According to r2SCAN+rVV10, P42/mnm CrO2(100) on Pm-3m Mg3NF3(100) (remark: this method failed a lab check: work of separation) has an ideal work of separation of 1.33 J m⁻².
According to r2SCAN+rVV10, RbSmO<sub>2</sub>(10-14) (R-3m)/BaTiO<sub>3</sub>(110) (P4mm) has an ideal work of separation of 0.660 J m⁻², a shortest film–substrate distance of 2.35 Å and an interface dipole of -1.07 eV.